We ran CCSD(T)//ωB97X-D3(BJ) on gas-phase dissociative attachment (e + La(SH)2 → SH + La(SH)⁻) (remark: not checked against measurements) and found that its E_th (thermochemical, 0 K) is 2.72 eV.
When the gas-phase ion-pair formation e⁻ + Sn(hmds) → Sn⁺ + hmds⁻ + e⁻ (hmds: bis(trimethylsilyl)amido) is calculated with B2GP-PLYP-D3(BJ)//ωB97X-D3(BJ) (remark: not checked against measurements), the E_th (thermochemical, 0 K) is 7.87 eV.